Simulation summary

Within r²SCAN+rVV10, GaEt3 adsorbed on bare β-Si3N4(0001) (undissociated, 0.67 molecules/nm²) (remark: partly dissociated, with a bond stretched by over 18%; the surface is metastable, as it has a lower form; at best metastable, as a reacted form is lower in r2SCAN+rVV10) is found to have a d_min(Ga_ads-N_surf) of 1.93 Å, a d_min(C_ads-Si_surf) of 1.89 Å, a largest Δd(Ga-C) on adsorption of 0.466 Å, a largest Δd(C-H) on adsorption of 0.061 Å and a largest-magnitude change in C-C bond length on adsorption (signed) of -0.016 Å.